Calculated properties

N on O's site in rutile SnO2 in P42/mnm (charge +2, spin 1/2, about C1 symmetry, nucleus: Sn with 5 O at 1.94 to 2.44 Å and 1 N at 2.06 Å, 2.06 Å from the atom with the most spin) was studied in r2SCAN on HSE06 geometries (remark: this charge is never the stable one), where its net spin within the atom's Voronoi cell equals -0.007 electrons.